Calculated properties

We ran r2SCAN on an O atom (bonded to 1 In and 3 Zn; 2.66 Å from the defect) at an O vacancy holding two H (charge 0; as two H on metals; the missing O was bonded to 2 In and 2 Zn; nearest metals Zn at 1.8 Å, In at 2.2 Å, In at 2.4 Å, Zn at 3.0 Å and Ga at 3.4 Å) in a-InGaZnO (In:Ga:Zn = 1:1:2) (remark: such values missed their lab check; a learned potential made the glass) and found that its ¹⁷O quadrupolar coupling constant C_Q is 1.13 MHz and its ηQ is 0.47.
We ran LAK on r2SCAN geometries on an O atom (bonded to 1 In, 1 Ga and 1 Zn; 3.90 Å from the defect) at interstitial H (charge +1; as a hydroxyl; nearest metals Zn at 2.3 Å, Zn at 2.3 Å, Zn at 2.5 Å, In at 2.6 Å and In at 2.7 Å) in a-InGaZnO (In:Ga:Zn = 3:1:2) (remark: such values missed their lab check; a learned potential made the glass) and found that its ¹⁷O quadrupolar coupling constant C_Q is -3.80 MHz.
We ran harmonic transition-state theory on RPBE//rev-vdW-DF2 on the reaction dmap* → CH3N(CH3)CH2C(CH3)O* + H* on Ni-terminated δ-Ni2Si(100) (axes b < a < c) (dmap: 1-dimethylamino-2-propoxide) and found that its log10 of the forward rate constant in s⁻¹ at 200 °C is 2.0, its log10 of the forward rate constant in s⁻¹ at 300 °C is 4.0, its log10 of the forward rate constant in s⁻¹ at 400 °C is 5.4 and its log10 of the reverse rate constant in s⁻¹ at 300 °C, per site at unit coverages is 5.8.
When GaS monolayer, free-standing, with one top-side S point vacancy and one Cu atom is calculated with RPBE on r2SCAN+rVV10 geometries (remark: not checked against measurements; leaving the opening costs more), the permeation barrier across the sheet, referenced to the lowest-energy site is 1.57 eV.
When the fourth intermediate in the aqueous cleavage of the Si-N bond of Si(NH2)2F-NHSiH3 (a cluster model of silicon nitride) by H2F3⁻ (3 further explicit waters, etchant at 1 mol/L, associative path; at this point: adduct) is calculated with ωB97M-V/SMD//B3LYP-D4, the Wiberg bond order (WBO) of the silicon–nitrogen bond to the leaving group is 0.66, the intrinsic atomic orbital partial charge on the central silicon atom is 1.83 e, the IAO charge q(N) of the leaving atom is -1.19 e and the bond order (Wiberg) of the new Si–O linkage is 0.62.
When a substitutional Cu impurity at the Ga site (Cu_Ga) in beta-gallium oxide (C2/m, No. 12) (on the Ga site with 6 O neighbours at a mean 2.00 Å, net spin 3 μB at charge +1 and 2 μB at charge 0) is calculated with DD-r2SCAN (remark: the carrier changes its orbital on the way; the host also self-traps holes; such barriers missed their lab check, and real ones can be far lower), the activation barrier for capture of a hole at charge 0, Marcus model is 0.01 eV.
When an In atom (bonded to 5 O; 3.78 Å from the defect) at an O vacancy (charge +2; the missing O was bonded to 1 Ga and 2 Zn; nearest metals Zn at 2.0 Å, Ga at 2.1 Å, Zn at 2.3 Å, In at 3.5 Å and Ga at 3.6 Å) in a-InGaZnO (In:Ga:Zn = 4:2:3) is calculated with LAK on r2SCAN geometries (remark: such values missed their lab check, which had only other elements; a learned potential made the glass; the sign means little, as η is near 1), the ¹¹⁵In NQCC (C_Q) is -245 MHz.
We ran rev-vdW-DF2 on adsorbed Br atom on O-precovered Mo(110), O precoverage 10.7 × 10¹⁴ cm⁻² (1.12 nm² cell) (remark: the layer has a lower arrangement that the search missed) and found that its shortest Br-Mo distance (adsorbate Br, surface Mo) is 2.68 Å.
When the reaction Ge-S + HF → Ge-F + H-S of one molecule with one Ge-S bond in amorphous GeS2 (at one 2.35 Å bond picked for a low transition state, with the attacked Ge bonded to 2 S, and the leaving S to 2 Ge at an angle of 83° to the bond) is calculated with rev-vdW-DF2 on r2SCAN+rVV10 geometries (remark: the same calculation in r2SCAN+rVV10 missed its lab check on reaction energies; a learned potential made the glass; the attacked bond doesn't fully break), the reaction energy relative to the gas-phase molecule and the pristine glass (negative = exothermic) is -0.38 eV.
When a free-standing (111) film of 5 cation layers cut from non-polar orthorhombic (Pbcn) HfO2 (indexed on a 4.9 × 5.7 × 5.2 Å cell, at -1.5% biaxial strain, bare) is calculated with r2SCAN on r2SCAN+rVV10 geometries (remark: not checked against measurements), the energy of the equally strained parent crystal relative to the unstrained bulk monoclinic (P21/c) phase is 116.4 meV per cation.
We ran r2SCAN ΔSCF on r2SCAN+rVV10 geometries on an O atom (bonded to S, and to Si of the surface) of intact adsorbed SOCl2 on bare Si(100), with buckled dimers (p(2×2)) (coverage 0.85 per nm²) (remark: not checked against measurements; at best metastable, as a reacted form is lower; a bond of the surface opens) and found that its initial-state contribution to the O 1s core-level shift relative to O bonded to S in gas-phase SOCl2 is 0.56 eV.
When the surface reaction SiBrI(ads) → SiBr(ads) + I(ads) on C49-TiSi2(021) with Si termination (lattice parameters a < c < b) is calculated with optB88-vdW//rev-vdW-DF2 (remark: the same calculation in rev-vdW-DF2 missed its lab check; the saddle has no imaginary mode on a rigid slab), the activation energy from the adsorbed reactant is 0.00 eV.
When the complex formed by a N self-interstitial and the H interstitial (N_i–H_i) in wurtzite gallium nitride (P6_3mc, No. 186) (charge +1, spin 1/2, about C1 symmetry, nucleus: Ga with 4 N at 1.91 to 1.92 Å, 1.91 Å from the atom with the most spin) is calculated with PBEsol on HSE06 geometries, the ⁶⁹Ga quadrupole coupling constant is 19.5 MHz and the spin density integrated over the atom's Voronoi cell is -0.001 electrons.
We ran r2SCAN on HSE06 geometries on F on O's site next to a vacancy of Zn in wurtzite ZnO (P63mc) (charge +1, spin 1, about Cs symmetry, nucleus: Zn with 4 O at 1.94 to 2.01 Å, 2.01 Å from the atom with the most spin, mean of 2 alike, the lower in isotropic coupling's size of 2 such) (remark: the isotropic part lacks core polarization) and found that its isotropic hyperfine coupling constant of ⁶⁷Zn is -10.1 MHz and its ⁶⁷Zn anisotropic hyperfine constant b (A∥ = a + 2b) is 1.32 MHz.
We ran PBEsol on a rutile cell of 8 TiO2 formula units in which 2 Ga and 1 W occupy Ti sites (lowest arrangement found, stress-free, space group C2, the ideal rutile cell's axes a ≤ b, single domain at 0 K and fixed strain) (remark: the same calculation in r2SCAN+rVV10 missed its lab check; functionals disagree over twofold along one direction; functionals disagree on whether it's polar; the cell is polar, so this may be a frozen ferroelectric's response; undoped rutile TiO2 comes out much too soft) and found that its smallest principal static dielectric constant εs,min is 55.5, its intermediate principal value of the static permittivity tensor is 70.3 and its largest principal static dielectric constant is 226.
When the gas-phase dissociative ionization e⁻ + Ph → C6H4⁺ (SMILES c1ccccc#1) + H + 2 e⁻ (parent molecule: phenyl radical) is calculated with PBE0-D3(BJ)//ωB97X-D3(BJ) (remark: not checked against measurements), the 0 K thermochemical threshold energy is 13.08 eV.
When a Ga atom (bonded to 4 O at 1.81 to 1.88 Å) in a-InGaZnO (In:Ga:Zn = 1:3:2) (defect-free, quenched sample 5) is calculated with HSE06 on r2SCAN geometries (remark: such values missed their lab check; a learned potential made the glass), the ⁷¹Ga quadrupolar coupling constant C_Q is -19.4 MHz.
We ran ωB97M-V/C-PCM//B3LYP-D4 on the aqueous cleavage of the Si-O bond of Si(CH3)2-O in the ring Si(CH3)2O(SiH2O)2 (a cluster model of a low-k organosilicate) by F⁻ (3 further explicit waters, etchant at 1 mol/L, associative path) (remark: this method missed its lab check) and found that its Δ‡G at 25 °C (greatest increase from the reactants or any preceding local minimum) is 62.4 kJ/mol and its log10 of the reaction rate per bond in 1/s from the Eyring equation at 25 °C with 1 M etchant is 1.9.
When the reaction C5H13O2Si* + H* → C3H8 + C2H6O2Si* at a full inhibitor layer of trimethoxy(propyl)silane (bound by Si(nPr)(OMe)3 + H* → SiC5H13O2* + CH4O; 1.8 per nm²) on TiN(111) with a full monolayer of O at the next-layer N lattice sites and 1/3 ML H bonded to O (1.62 nm² cell) is calculated with rev-vdW-DF2//r2SCAN+rVV10 (remark: r2SCAN+rVV10 missed its lab check on layers' densities and losses), the reaction energy to the separated products is 0.49 eV.
We ran r2SCAN on a Si dangling bond (backed by three O) near the interface of SiO2 on Si(001) under 1.5% biaxial tension (3.6 Å into the amorphous SiO2 from interface 2) (remark: one site in one model; one charge is only metastable; the same calculation in HSE06 missed its lab check) and found that its (+1/0) charge transition level above the Si VBM is -0.34 eV.
We ran HSE06 on r2SCAN+rVV10 geometries on wurtzite-type AlN with indium on 16.7% of the cation sites, filling adjoining basal planes sequentially (stress-free, Al40In8N48 cell, lowest unconstrained path found for polarization reversal in 48 formula units) (remark: not checked against measurements) and found that its switching barrier Eb is 94.4 meV per formula unit.
We ran PBEsol on the (110) 180° DW in the tetragonal phase of PbTiO3 (remark: not checked against measurements) and found that its DW energy is 197.1 mJ/m², its domain-wall migration barrier per unit area is 158.7 mJ/m² and its ΔP across the domain wall is 204.2 μC/cm2.
We ran PBE0-D3(BJ) on the gas-phase reaction Mo(NEt2)5 → MoH(NEt2)4 + EtN=CHMe and found that its magnitude of the imaginary frequency at the transition state is 391 cm-1, its breaking C-H bond length in the transition state is 1.811 Å, its breaking Mo-N bond length in the transition state is 2.563 Å and its forming Mo-H bond length in the transition state is 1.823 Å.
We ran scalar-relativistic r2SCAN on a pair of neutral Mn and Cu atoms in vacuum (lowest electronic state found, spin-unrestricted) and found that its net unpaired electron count at an internuclear distance of 0.7 Å is 2, its net unpaired electron count at an internuclear distance of 0.8 Å is 2, its net unpaired electron count at an internuclear distance of 0.9 Å is 2, its net unpaired electron count at an internuclear distance of 1 Å is 2, its net unpaired electron count at an internuclear distance of 1.1 Å is 2 and its net unpaired electron count at an internuclear distance of 1.2 Å is 4.